According to harmonic transition-state theory on r2SCAN+rVV10//rev-vdW-DF2, the reaction CHCHCHC* → CCHCHC* + H* on Ir(111) (remark: the same calculation in rev-vdW-DF2 missed its lab check on barriers) has a log10 of the forward rate constant in s⁻¹ (200 °C) of 11.6, a log10 of the forward rate constant in s⁻¹ (300 °C) of 11.9, a log10 of the forward rate constant in s⁻¹ (400 °C) of 12.1 and a log10 of the backward rate constant in s⁻¹ (300 °C, per site at unit coverages) of 7.5.
At the detailed balance with unit sticking on rev-vdW-DF2 level, Al(CH₂CHCH₂)(C₂H₅)₂ on the Al/Co-terminated (110) surface of CoAl (remark: this method missed its lab check on binding energies; a bond is so stretched that an adsorbate may be little more than its pieces) shows a log10 of the desorption rate constant in s⁻¹ (200 °C) of -11.6, a log10 of the desorption rate constant in s⁻¹ (300 °C) of -6.4 and a log10 of the desorption rate constant in s⁻¹ (400 °C) of -2.8.
At the r2SCAN level, O interstitial in amorphous In-Zn-O (In:Zn = 1:3) (at a site where it rests at charge 0 as a peroxide ion, with O bonded to Zn at 1.98 Å, In at 2.18 Å, and O bonded to Zn at 1.94 Å, Zn at 2.08 Å, In at 2.27 Å, Fermi level at the conduction band minimum, against ½O2) (remark: a learned potential made the glass; not checked against measurements, and a related check on crystals missed; one site in one model) shows a formation energy (charge -2) of -0.36 eV.
According to transition-state theory on rev-vdW-DF2//r2SCAN+rVV10, the reaction Ta(NMe2)5 → C10H29N5Ta* + H* (by C-H scission; Ta(NMe2)5 = pentakis(dimethylamido)tantalum) at a full inhibitor layer of acetic acid (bound by AcOH → C2H3O2* + ½ H2; 7.6 per nm²), less one molecule per cell, on bare ruthenium(0001) (surface cell area 1.57 nm², p = 10 Pa) (remark: not checked against measurements; with estimated vibrations) has a Arrhenius activation energy of the reaction from the adsorbed state (250 °C) of 1.95 eV, a log10 of the rate constant of the reaction from the adsorbed state in s⁻¹ (250 °C) of -9.2 and a log10 of the reaction probability per collision (250 °C) of -24.9.
At the HISS level, a regular O atom near the interface of amorphous HfO2 on amorphous InGaZnO4 (0.8 Å into the amorphous HfO2 from interface 1, total charge +1, reaction: O-H → H on another O, sought towards the channel's middle) (remark: one path at one site in one model; may include a change elsewhere in the stack; the products have a lower arrangement; not checked against measurements) shows a reverse barrier of 0.54 eV and a reaction energy (final less initial state) of -0.24 eV.
According to r2SCAN, polar orthorhombic (Pca21) ZrO2 with Al on 6.25% of the cation sites and compensating vacancies on 1.56% of the O sites (stress-free, one quasi-random Zr30Al2O63 cell) (remark: not checked against measurements) has a lattice constant a of 5.276 Å, a lattice constant b of 5.054 Å and a lattice constant c of 5.081 Å.
According to r2SCAN, an O atom (neighbours Ga at 1.88 Å (which has 4 O), In at 2.12 Å (6 O), In at 2.25 Å (6 O); 1.91 Å from the defect) at an O vacancy (charge +1; the missing O was bonded to 1 In and 2 Ga; nearest metals Ga at 1.7 Å, Ga at 2.0 Å, In at 2.3 Å, In at 3.5 Å and In at 3.5 Å) in amorphous indium gallium oxide with an atomic In:Ga ratio of 1:1 (remark: a learned potential made the glass; this form is never the stable one in HSE06) has a net s spin on the atom (in its PAW sphere) of 0.007 electrons and a net p spin on the atom (in its PAW sphere) of 0.076 electrons.
According to LDA, Zn/Hf co-substituted wurtzite AlN with cation-site fractions of 8.33% Zn and 8.33% Hf ((0001) film, -1% epitaxial strain, one Al₄₀Zn₄Hf₄N₄₈ SQS supercell) (remark: the same calculation in r2SCAN+rVV10 missed its lab check) has an electromechanical coupling kt² of 8.0 %.
At the r2SCAN+rVV10 level, the reaction CoCp(CO)2 → Co(CO)2* + C5H5* (CoCp(CO)2 = dicarbonyl(cyclopentadienyl)cobalt) on bare TiN(100) (1.16 nm² cell) (remark: not checked against measurements) shows a reaction energy (from the separated reactants to the adsorbed products) of -1.00 eV.
At the PBEsol level, the Σ31 (7-32)[11-2] symmetric tilt grain boundary in CsCl-type NiAl (remark: not checked against measurements; a lower structure may exist; the cut leaves faces that lie above the crystal's plain ones) shows a work of separation of 3.73 J/m².
According to r2SCAN + dilute-defect thermodynamics, LaAl₂ (Fd-3m, cubic) (0.2 atomic percent excess aluminum) (remark: this method missed its lab check on diffusion in compounds; a lower path may exist) has an effective activation energy at 300 °C of diffusion by the La interstitial, formation plus migration of 7.19 eV.
At the r2SCAN level, an In atom (bonded to 6 O; 3.69 Å from the defect) at an O vacancy (charge 0; the missing O was bonded to 2 In, 1 Ga and 1 Zn; nearest metals Zn at 1.4 Å, In at 2.3 Å, In at 2.4 Å, Ga at 2.4 Å and Zn at 3.5 Å) in amorphous phase of In-Ga-Zn-O with 2:1:1 cation stoichiometry (remark: not checked against measurements; a learned potential made the glass; it may ionize in a larger cell; with the core hole its sign may differ) shows an initial-state In 1s binding-energy shift (relative to its element's mean in the defect-free film) of -0.08 eV and an initial-state In 1s binding-energy shift (relative to the same atom without the defect) of 0.21 eV.